crystal & symmetry & system & method & remark & conduction-band effective mass [m0] \\
\hline
Sb4SSeTe4 & - & atomically thin sheet, uniaxial strain of -1% parallel to the shortest primitive vector & DFT-r2SCAN & - & 0.14 \\
Sc4TeSe5 & C2 & - & DFT-r2SCAN & doubtful & 1.24 \\